First-principles data

crystal	case	functional	remark	specific surface energy (mean of both faces, relative to the crystal and free HF and H2O at 0 K) [J m⁻²]	E_form referenced to monoclinic P21/c bulk and free molecular HF and H2O at 0 K [meV per cation]	bulk energy of the parent phase with respect to monoclinic P21/c bulk [meV per cation]	reaction energy per pair of surface charges added to the bare film, consuming HF and releasing H2O (negative = favorable) [eV]	electron potential energy in vacuum outside the positive polar surface minus that outside the negative one [eV]
a free-standing (111) film of 3 cation layers cut from polar orthorhombic (Pca21) HfO2	polar axis c, with 1 × (F⁻ added on the positive face and O replaced by F on the negative face) per 45 Å² cell	r²SCAN on r²SCAN+rVV10 geometries	not checked against measurements	0.89	475.7	61.7	-3.035	0.55